Q: What does LAK give for La replacing Hf in the TiN(001) / a-HfO2 / TiN(001) stack with 5.2 O atoms per nm² in excess (within the amorphous HfO2 layer, d = 5.8 Å from the electrode's outermost plane, interface 1, 7 O neighbours, 8.6×10¹³ cm^-2) (remark: one site in one model)?
A: The charge state adopted at the electrode's Fermi energy is -1 e, the number of electrons donated to the metal gate by the defect, Bader partitioning is -0.33 and the net Bader charge of the La atom is 2.16 e.

Q: What does HSE06 give for Cl on O's site in a stack of amorphous SiO2 between Mo(110) electrodes with 1.8 more O per nm² (8.7 Å from the electrode's outer plane at interface 1, in the amorphous SiO2, at a site bonded to 2 Si, 8.9×10¹³ per cm²) (remark: one site in one model; the defect moves or rebonds away from this site; another charge is nearly as low)?
A: The charge state adopted at the electrode's Fermi energy is 1 e, the number of electrons donated to the metal gate by the defect, Bader partitioning is 0.36, the d_min of the Cl atom (bond to Si) is 2.16 Å and the net Bader charge of the Cl atom is -0.76 e.

Q: What does r²SCAN give for an O vacancy in a stack of amorphous ZrO2 between TiN(001) electrodes with 5.2 more O per nm² (7.3 Å from the electrode's outer plane at interface 2, in the amorphous ZrO2, at a site bonded to 3 Zr, 8.6×10¹³ per cm²) (remark: one site in one model; the defect moves or rebonds away from this site; includes another atom's leaving its site; only metastable here)?
A: The charge state adopted at the electrode's Fermi energy is 2 e, the number of electrons donated to the metal gate by the defect, Bader partitioning is 0.69 and the closest Zr-Zr approach across the vacancy is 3.61 Å.

Q: What does HSE06 give for interstitial-type O defect in an electrode/dielectric/electrode stack of Ru(0001) and amorphous Al2O3 (8.3 Å from the outer electrode plane, interface 1, amorphous Al2O3 region, 10.5×10¹³ per cm²) (remark: one site in one model; run without spin)?
A: The charge state adopted at the electrode's Fermi energy is -2 e, the number of electrons donated to the metal gate by the defect, Bader partitioning is -0.82, the d_min of the O atom (bond to Al) is 1.79 Å and the net Bader charge of the O atom is -1.72 e.

Task: estimate the LAK result for V_O in TiN(001)/a-SiO2/TiN(001) with 1.7 additional O/nm² (within the amorphous SiO2 layer, d = 8.5 Å from the electrode's outermost plane, interface 1, 2 Si neighbours, 8.6×10¹³ cm^-2) (remark: one site in one model).
Answer: charge state adopted at the electrode's Fermi energy 0.00 e and number of electrons donated to the metal gate by the defect, Bader partitioning 0.00

Task: estimate the r²SCAN result for O vacancy in amorphous SiO2 stack with Pt(111) electrodes (within the amorphous SiO2 layer, d = 5.8 Å from the electrode's outermost plane, interface 1, 2 Si neighbours, 9.9×10¹³ cm^-2) (remark: one site in one model).
Answer: charge state adopted at the electrode's Fermi energy 0.00 e, number of electrons donated to the metal gate by the defect, Bader partitioning -0.04 and closest Si-Si approach across the vacancy 2.43 Å

Q: What does LAK give for a vacancy on an O site in a stack of m-HfO2(001) with TaN(001) electrodes on both sides (interface #2, 8.9 Å from the electrode's outermost atomic layer, in the monoclinic phase of HfO2, CN = 3 (Hf), 7.5×10¹³/cm²) (remark: one site in one model)?
A: The charge state adopted at the electrode's Fermi energy is 0.00 e.

Task: estimate the r²SCAN result for an O vacancy in a stack of amorphous Al2O3 between TaN(001) electrodes with 4.8 more O per nm² (7.8 Å from the electrode's outer plane at interface 2, in the amorphous Al2O3, at a site bonded to 3 Al, 8.0×10¹³ per cm²) (remark: one site in one model).
Answer: charge state adopted at the electrode's Fermi energy 0.00 e, number of electrons donated to the metal gate by the defect, Bader partitioning -0.01 and closest Al-Al approach across the vacancy 2.82 Å

Q: What does HSE06 give for interstitial H in a metal/insulator/metal stack of amorphous Al2O3 between Mo(110) electrodes, with 6.2 more O per nm² (6.8 Å from the outer electrode plane, interface 1, amorphous Al2O3 region, 8.9×10¹³ per cm²) (remark: one site in one model)?
A: The charge state adopted at the electrode's Fermi energy is -1 e, the number of electrons donated to the metal gate by the defect, Bader partitioning is -0.47, the d_min of the H atom (bond to Al) is 1.59 Å and the net Bader charge of the H atom is -0.74 e.

Task: estimate the HSE06 result for a vacancy on an O site in a stack of m-HfO2(001) with Ti3AlC(001) electrodes on both sides (interface #1, 4.9 Å from the electrode's outermost atomic layer, in the monoclinic phase of HfO2, CN = 3 (Hf), 7.5×10¹³/cm²) (remark: one site in one model; includes a false magnetism of the electrode).
Answer: charge state adopted at the electrode's Fermi energy 0.00 e, number of electrons donated to the metal gate by the defect, Bader partitioning 0.00 and closest Hf-Hf approach across the vacancy 3.23 Å

Task: estimate the HSE06 result for H replacing O in the Ru(0001) / a-SiO2 / Ru(0001) stack with 1.1 O atoms per nm² in excess (within the amorphous SiO2 layer, d = 10.3 Å from the electrode's outermost plane, interface 1, 2 Si neighbours, 10.5×10¹³ cm^-2) (remark: one site in one model; run without spin).
Answer: charge state adopted at the electrode's Fermi energy 1 e, number of electrons donated to the metal gate by the defect, Bader partitioning 0.56, d_min of the H atom (bond to Si) 1.46 Å and net Bader charge of the H atom -0.67 e

Q: What does HSE06 give for H interstitial in a stack of monoclinic HfO2(010) between two Pt(111) electrodes (host: monoclinic HfO2, distance from electrode surface plane: 8.8 Å at interface 2, defects per unit area: 9.4×10¹³ cm⁻²) (remark: one site in one model; run without spin)?
A: The charge state adopted at the electrode's Fermi energy is 1 e, the number of electrons donated to the metal gate by the defect, Bader partitioning is 0.40, the d_min of the H atom (bond to O) is 0.970 Å and the net Bader charge of the H atom is 0.59 e.